Task: estimate the r²SCAN with HSE06 band edges + a polaron self-interaction correction result for a Na substitutional on Zn (Na_{Zn}) in MgZnO2 (Pmc21, no. 26) (an ordered alloy) (remark: this method missed its lab check on levels).
Answer: zero-phonon line for electron capture in charge state 0 2.68 eV, relaxation energy for electron capture in charge state 0 0.80 eV, mean energy of the phonons coupled to electron capture by a center of charge 0 57 meV, lower-bound estimate of the Huang–Rhys parameter S for electron trapping in charge state 0 13.9, configuration-coordinate crossing-point barrier for electron capture by the 0 charge state 1.11 eV and free-to-bound emission linewidth at 300 K (electron capture in charge state 0) 0.56 eV

Task: estimate the PBE0-D3(BJ)//ωB97X-D3(BJ) result for the prereaction complex for gas-phase formation of Ru(C2H5)Cl2I(CO)2 from RuCl2(CO)2 and CH3CH2I by oxidative addition (OA) (singlet) (remark: not checked against measurements).
Answer: H − H(separated reactants) at 298 K -95.5 kJ mol⁻¹

Task: estimate the HSE06 ΔSCF result for an N atom (bonded to 2 Si at 1.70 to 1.73 Å and 1 Ga at 1.86 Å; 2.9 Å from the defect's centre; 1.1 Å into the amorphous Si3N4 from the interface at the metal face (0001) of Al0.25Ga0.75N) at an N dangling bond (backed by two Si and one Al) with Se in place of the N (charge 0; 1.4 Å into the amorphous Si3N4 from the interface at the metal face (0001) of Al0.25Ga0.75N) in a stack of Si3N4 on the polar faces of Al0.25Ga0.75N (remark: atoms' shifts narrowly missed their lab check; one small model of the interface).
Answer: N 1s chemical shift relative to the same atom in the absence of the defect -0.15 eV

Task: estimate the r²SCAN+rVV10//rev-vdW-DF2 result for a Si3H8 adsorbate on Si-terminated NiSi2(111) bearing 15.6 Ni atoms nm⁻² (1.15 nm² cell) (remark: the same calculation in rev-vdW-DF2 missed its lab check on clean surfaces; an adsorbate has partly split; it may split as it lands; it binds differently on the clean surface).
Answer: adsorption energy penalty vs. the clean surface (positive = weaker binding) -3.40 eV

Task: estimate the HSE06 ΔSCF on r²SCAN+rVV10 geometries result for an Al atom (in CH3AlCl; bonded to C and Cl, and to 2 O of the surface) of the adsorbed product of the step O-H* + AlMe2Cl → O-AlMeCl* + CH4 on hydroxylated hexagonal La2O3(0001) (10.0 OH/nm²) (coverage 0.83 per nm²) (remark: not checked against measurements; one of several forms of this termination; the surface is metastable, as it has a lower form; the product may have lower forms; a little less sure, as it converged slowly).
Answer: Al 2p3/2 core-level shift with respect to Al bound to 2 C and Cl in gaseous dimethylaluminum chloride -3.29 eV

Q: What does CCSD(T)//ωB97X-D3(BJ) give for the gas-phase oxidative addition CuCp + SiH4 → CuH(SiH3)Cp (remark: the same calculation in ωB97M-V missed its lab check on activation energies; a large T1 diagnostic; part of the path wasn't followed, so the barrier may be higher; its basis overbinds saddles with such heavy atoms, so the barrier is probably too low)?
A: The ΔH‡ (298 K, triplet path, relative to separated reactants) is 209.2 kJ mol⁻¹.

Q: What does GGA-PBEsol give for antisite disorder in Al2Ti (Cmmm) (long-range order parameter -0.01, where 1 is ordered and 0 random, begun with parallel moments) (remark: relaxed without spin)?
A: The root-mean-square displacement of atoms from their ideal lattice positions is 0.12 angstrom and the largest eigenvalue of the strain tensor relative to the volume-matched perfect crystal, in any cell, accurate to within 2 points is 2.6 %.

Task: estimate the r²SCAN+rVV10 result for ZrO2 in the centrosymmetric orthorhombic Pbcn structure with yttrium substituting for 6.25% of the cations and chlorine for 3.12% of the anions (stress-free, one quasi-random Zr30Y2O62Cl2 cell).
Answer: Bader charge of Y (average) 2.24 e, Bader charge of Zr (average) 2.69 e, Bader charge of O (average) -1.35 e and Bader charge of Cl (average) -0.71 e

Q: What does r²SCAN on HSE06 geometries give for Rh on Si's site in β-Si3N4 (P63/m) (charge -2, spin 3/2, about Cs symmetry, nucleus: N with 3 Si at 1.74 to 1.76 Å, 2.95 Å from the atom with the most spin) (remark: in a test radical the isotropic part was over 25% off the all-electron value)?
A: The ¹⁴N isotropic hyperfine coupling constant is 4.08 MHz and the dipolar hyperfine coupling T of ¹⁴N (A∥ = A_iso + 2T) is 0.82 MHz.

Task: estimate the PBEsol on HSE06 geometries result for a Li–Y defect pair (Li_{i}–Y_{Hf}) in baddeleyite-type hafnia (charge -1, spin 1/2, about C1 symmetry, nucleus: Hf with 7 O at 2.05 to 2.26 Å, 5.62 Å from the atom with the most spin) (remark: this charge is never the stable one).
Answer: net spin within the atom's Voronoi cell 0.015 electrons

Task: estimate the r²SCAN result for a Ga atom (neighbours O at 1.85, 1.87 and 1.91 Å; H at 1.54 Å; nearest metal Ga at 3.02 Å; 1.54 Å from the defect) at interstitial H (charge -1; as H on metal; nearest metals Ga at 1.5 Å, Ga at 2.2 Å, Ga at 2.7 Å, Ga at 2.8 Å and Ga at 2.9 Å) in amorphous form of Ga2O3 (remark: such values missed their lab check; a learned potential made the glass; usually not the lowest form at this charge).
Answer: ⁷¹Ga C_Q 23.4 MHz and electric field gradient asymmetry parameter 0.82

Task: estimate the ωB97M-V/SMD//B3LYP-D4 result for the aqueous-phase reaction of F⁻ with SiF3-SiH2OH (Si cluster model) that breaks the Si-Si bond (3 further explicit waters, etchant at 1 mol/L, associative path) (remark: this method missed its lab check).
Answer: activation free energy at 25 °C (largest rise from the reactants or any earlier minimum) 79.8 kJ mol⁻¹, log10 k (Eyring, per bond, k in s⁻¹, 25 °C, 1 M etchant) -1.2 and dilute-limit log k at 25 °C (k = second-order Eyring rate constant per bond in M⁻¹ s⁻¹) 4.4

Task: estimate the PBEsol ΔSCF on HSE06 geometries result for a Si atom (bonded to 2 O at 1.61 to 1.62 Å and 2 Si at 2.30 to 2.33 Å; bonded to the added O; 1.1 Å into the Si from the interface) at interstitial O (charge 0; 0.7 Å into the Si from the interface) in a stack of SiO2 on Si(110) (remark: atoms' shifts narrowly missed their lab check; one small model of the interface; the frozen core made Si's shifts 12% too large in test molecules).
Answer: Si 2p CLS vs. the average BE inside defect-free Si 1.03 eV, Si 2p binding energy shift due to initial-state effects, relative to the line averaged over the silicon interior before the defect is introduced 0.30 eV and final-state relaxation part of the Si 2p chemical shift vs. the average line inside defect-free silicon 0.73 eV

Task: estimate the optB86b-vdW on r²SCAN geometries result for Cu migration by the vacancy mechanism in NbSi2 (P6222) (on Si's site, paired with a vacancy of Si) (remark: not checked against measurements; activation energies built on it missed their lab check).
Answer: migration energy along [001] 0.76 eV, upper bound on the migration barrier for three-dimensional diffusion 0.94 eV and highest saddle-point energy for solute jumps, relative to the most stable solute–vacancy pair 0.76 eV

Q: What does r²SCAN+rVV10 give for anatase TiO2 with 1 La for Ti and 1 interstitial Li in 16 formula units (lowest arrangement found, stress-free, space group P1, the ideal anatase cell's axes a ≤ b) (remark: not checked against measurements; the cell is polar, so this may be a frozen ferroelectric's response; includes local shifts around the defects)?
A: The P_ion (formal charges) is 3.5 μC/cm2.

Q: What does HSE06 on r²SCAN+rVV10 geometries give for AlN in the flat-layer P6_3/mmc-type hexagonal structure (planarity imposed), with Mg on 16.7% and Sn on 16.7% of cation sites (stress-free, one quasi-random Al32Mg8Sn8N48 cell) (remark: not checked against measurements)?
A: The E_VBM − E_VBM(wurtzite), aligned at the anions is 0.59 eV and the lowest unoccupied level relative to that of the wurtzite phase, aligned at the anions is 0.38 eV.

Task: estimate the harmonic transition-state theory on optB88-vdW//rev-vdW-DF2 result for the reaction Al(N(CH3)2)2Br* → Al(N(CH3)2)Br* + N(CH3)2* on Al-terminated D023-ZrAl3(110) (remark: the same calculation in rev-vdW-DF2 missed its lab check on barriers).
Answer: log10 kf(200 °C) in s⁻¹ 6.2, log10 kf(300 °C) in s⁻¹ 7.5, log10 kf(400 °C) in s⁻¹ 8.3, log10 of the reverse rate constant in s⁻¹ at 300 °C, per site at unit coverages 4.1 and log₁₀ of the surface reaction probability per collision from the gas phase at 300 °C 0.0

Q: What does RPBE//r²SCAN+rVV10 give for initially bare α-Al2O3(1-102), after replacing 6.6 O per nm² by S (1.22 nm² cell) (remark: a rebuilt layer, which a real surface needn't reach)?
A: The vacuum level offset between the modified and unmodified surfaces (modified minus unmodified), referenced to the bulk-like region of the slab is 1.52 eV.

Q: What does ωB97M-V/SMD//B3LYP-D4 give for the first transition state for Nb–O bond cleavage in NbO(OH)2-ONbO(OH)2 (Nb2O5 cluster model) by HF in water (3 further explicit waters, etchant at 1 mol/L, a path on which the metal first binds the new group; at this point: Nb-F forms and H transfer)?
A: The Nb–O(leaving group) Wiberg bond index is 0.98, the intrinsic atomic orbital partial charge on the central niobium atom is 1.88 e, the q_IAO(leaving O) is -0.81 e and the Wiberg bond order of the Nb–F bond being formed is 0.08.

Task: estimate the r²SCAN result for indium(III) nitride (InN) (P63mc, no. 186) (wurtzite structure, in tension along [2-1-10], other stresses relaxed).
Answer: strain perpendicular to both the pulling direction and [0001] at 1% axial extension -0.4 %, strain perpendicular to both the pulling direction and [0001] at 2.5% axial extension -1.0 %, strain perpendicular to both the pulling direction and [0001] at 5% axial extension -2.1 %, strain perpendicular to both the pulling direction and [0001] at 7.5% axial extension -3.1 %, strain perpendicular to both the pulling direction and [0001] at 10% axial extension -4.3 % and strain perpendicular to both the pulling direction and [0001] at 12.5% axial extension -5.5 %

Task: estimate the optB88-vdW//rev-vdW-DF2 result for the reaction Hf(cyclo[CCHCHCHCH])CpCl* → Hf(cyclo[CCHCHCHCH])Cl* + (Cp)* on Hf/N-terminated HfN(100) (remark: the same calculation in rev-vdW-DF2 missed its lab check).
Answer: transition-state energy relative to the adsorbed reactant 1.09 eV

Task: estimate the GGA-PBEsol result for the band of the antisymmetric C-H stretch of CH3 bonded to Hf (2 modes per cell) at the reacting site after the step O-H* + Hf(MeCp)2Me(OMe) → O-Hf(MeCp)Me(OMe)* + MeCpH on hydroxylated (101) face of α-cristobalite SiO2 with 4.9 OH nm⁻² present as single silanols (1.6 nm² cell) (remark: such values missed their lab check in r2SCAN+rVV10; the product may have lower forms).
Answer: intensity-weighted ⟨ν̃_harm⟩ 3008 1/cm

Q: What does r²SCAN+rVV10 give for a surface O atom (bonded to Zn, and to Sn of the adsorbate; 0.5 Å above the adsorbate-free surface's top heavy atom) beside the adsorbed product of the step O-H* + SnBr4 → O-SnBr3* + HBr on hydroxylated wurtzite ZnO(0001) (5.6 bridging OH/nm²) (coverage 0.92 per nm²) (remark: the slab has an unscreened polarization field; the product may have lower forms)?
A: The d_O-Zn is 1.92 angstrom and the O–Sn bond length to the adsorbate is 1.90 angstrom.

Task: estimate the optB88-vdW//rev-vdW-DF2 result for the reaction AlH3(N(CH3)3)* → AlH3* + N(CH3)3* on Al-terminated RuAl(100) precovered with 1.9 chd per nm² (1.61 nm² cell, chd: 1,3-cyclohexadiene) (remark: the same calculation in rev-vdW-DF2 missed its lab check on clean surfaces' barriers; only an estimate, as no saddle converged).
Answer: transition-state energy relative to the adsorbed reactant 1.01 eV and transition-state energy referenced to the vapor-phase reactant -1.31 eV